Computed values

Ag2ClI (I-42d)
functional: PBEsol
density: 5.367 g/cm³
mean distance to the nearest neighbour: 2.624 Å
lattice constant a: 6.110 Å
lattice constant c: 12.53 Å
mean distance from I to its 4 nearest neighbours: 2.769 Å

Cs3RbNa2As2 (P3m1), (11-20) surface, 8.1 Å film
functional: r2SCAN
surface energy: 0.28 J/m²

AlB2-type YB2 (P6/mmm), Cr substituting for Y, 1 in 8
functional: r²SCAN+rVV10
density of states within about 0.4 eV of the Fermi level: 0.246 states/eV per atom
spin polarisation near the Fermi level: -13.47 %
net spin moment of the cell: 1.304 μB
largest spin moment on one atom: 2.559 μB

SrAgAl₃Ga₃ (P4mm)
functional: HSE06
formation energy: -0.24 eV per atom